| crystal | system | method | result |
|---|---|---|---|
| gas-phase protolysis Sc(MeCp)3 + HCOOH → Sc(HCOO)(MeCp)2 + MeCpH | MeCpH: 1-methylcyclopentadiene | ωB97X-D3(BJ) | Sc-O distance (new bond in the first product) 2.19 Å; Sc-O Mayer bond order (new bond in the first product) 1.06; Hirshfeld charge on the Sc in the first product 0.43 e; H-C distance (new bond in the second product) 1.11 Å; H-C Mayer bond order (new bond in the second product) 0.92 |
| transition state for aqueous cleavage of the Sc-O bond in the ScF2(H2O)-OSc(OH)2(H2O) cluster model of Sc2O3 by OH⁻ | 3 further explicit waters, etchant at 1 mol/L, hydrolysis; at this point: Sc-O breaks and H transfer | B3LYP-D4/C-PCM | Sc-O distance (bond to the leaving group) 2.560 Å; magnitude of the imaginary frequency 705 cm-1 |
| second transition state in the aqueous cleavage of the Sc-O bond of Sc(OH)2(H2O)-OSi(OH)3 (a cluster model of a silicate of Sc) by F⁻ | 3 further explicit waters, etchant at 1 mol/L, a path on which the metal first binds the new group; at this point: 2 H transfers | B3LYP-D4/C-PCM | Sc-O distance (bond to the leaving group) 2.260 Å; magnitude of the imaginary frequency 919 cm-1 |
| second intermediate in the aqueous cleavage of the Sc-O bond of the Sc2O3 model cluster ScF2(H2O)-OSc(OH)2(H2O) by H2O2 with no O-O bond scission | 3 further explicit waters, etchant at 1 mol/L, a path on which the metal first binds the new group; at this point: with the bond whole and a new group other than water on the metal | B3LYP-D4/C-PCM | Sc-O distance (bond to the leaving group) 2.093 Å |